compound; symmetry; system; method; remark; result
SrCaAg₃; Cmcm, #63; Cd_Ca, 1 of 6 replaced; DFT-PBEsol; -; density of states N(E) averaged over approximately E_F ± 0.4 eV 0.438 states/eV per atom
Al₃PAsSb; P3m1, #156; neutral V_As (site 2 of 2), 48-atom supercell, elemental reference states; PBEsol+D3(BJ); doubtful: it includes the strain energy of another functional's geometry; formation enthalpy 3.53 eV
AgCN₄H₄; P1̄, #2; neutral Hᵢ, 40 atoms/cell; HSE06+D3(BJ); -; "calculated largest gap near E_F 2.485 eV; calculated energy gap between occupied and unoccupied states 2.485 eV; total spin magnetic moment of the cell 1 Bohr magnetons"
MnGa₁₂; Im3̄, #204; -; DFT-PBEsol; -; formation energy from the elements -0.04 eV atom⁻¹
InGa₇PSb₇; Cm, #8; Si_Ga (site 6 of 7), 1 of 14 replaced; DFT (LDA); -; calculated energy gap between occupied and unoccupied states 0.000 eV
Ba₂SrV₂O₈; R3̄m, #166; neutral Oᵢ, 26 atoms/cell; DFT-PBEsol; -; "total spin magnetic moment of the cell 2 Bohr magnetons; largest on-site spin moment 0.981 Bohr magnetons"
CoPt2Ni2Si4; P3m1; (11-20) surface, 7.8 Å film; r2SCAN+rVV10; -; work function φ 5.03 eV
hexagonal Sb2Te; P-3m1; S substituting for Te (3-fold site), 1 in 12; rVV10; doubtful; density of states N(E) averaged over approximately E_F ± 0.4 eV 0.169 states/eV per atom
YNiCu; Pmma, #51; (100) surface plane, 10.0 Å thick film; DFT-HSE06; -; calculated electronic band gap 0.00 eV
Co3Pt4Ni; I4/mmm; (100) surface, 3.8 Å film; MACE-MPA-0 (machine-learned potential); -; specific surface energy 2.01 J m-2
ordered ZnSe₀.₃₇₅Te₀.₆₂₅; Cm, #8; neutral Se_Te (site 3 of 5), 32-atom supercell, elemental reference states; MACE-MPA-0+D3(BJ) (machine-learned potential); -; formation enthalpy -0.58 eV
MgCd4Hg3S8; P3m1; neutral Hg-on-Cd antisite (site 4 of 4), 48-atom cell, from the pure elements; DFT-PBEsol; -; formation enthalpy 0.92 eV
MnPt₁₂In₃; P4/mmm, #123; -; r2SCAN-L; -; "density of states N(E) averaged over approximately E_F ± 0.4 eV 0.692 states/eV per atom; DOS spin polarization near E_F 10.30 %; largest on-site spin moment 3.811 Bohr magnetons"
CsNaGeF₆; C2, #5; -; DFT-r2SCAN; -; "lowest photon energy hν with α ≥ 10 μm⁻¹ 8.063 eV; reflectivity R(λ = 589 nm) 2.524 %; refractive index at 589 nm 1.378; 589 nm extinction coefficient 0.000; refractive index at 193 nm 1.478; 193 nm extinction coefficient 0.000"
Ti; P6/mmm, #191; Zr_Ti (14-fold site), 1 of 36 replaced; BEEF-vdW; -; density of states N(E) averaged over approximately E_F ± 0.4 eV 1.225 states/eV per atom
BaLa₂PdO₅; P4/mbm, #127; In_Pd, 1 of 4 replaced; DFT-PBEsol; -; energy of substitution 1.32 eV
YAgS₂; P3m1, #156; (112̄0) surface plane, 8.0 Å thick film; DFT-HSE06; -; specific surface energy 0.57 J m-2
Mg₅In₆Al; Immm, #71; -; DFT-PBEsol; -; average volume per atom 22.2 Å^3/atom
RuIr₂Co₂; R3̄m, #166; (101̄1) surface plane, 9.1 Å thick film; DFT-r2SCAN; -; "density of states N(E) averaged over approximately E_F ± 0.2 eV 1.110 states/eV per atom; DOS spin polarization near E_F -17.14 %; largest on-site spin moment 2.173 Bohr magnetons"
Mg5Rh4In; P4/mmm; -; r2SCAN+rVV10; -; density of states N(E) averaged over approximately E_F ± 0.4 eV 0.464 states/eV per atom
ScAuIn; P63/mmc; (10-10) surface, 4.1 Å film; DFT-r2SCAN; -; density of states N(E) averaged over approximately E_F ± 0.2 eV 0.592 states/eV per atom
NiBi₂F₈; -; neutral V_F (next to 1 Ni) in a sheet, 33 atoms/cell; r2SCAN+rVV10; doubtful; CBM depth below vacuum 4.80 eV
Cs2PdSe2; Immm; -; DFT-PBEsol; -; bulk elastic modulus 29 GPa
ZnCd₃Ge₄N₈; P1, #1; -; DFT-PBEsol; -; alloy formation enthalpy from the Pna21 parent compounds ZnGeN₂ and CdGeN₂ 13.95 meV/atom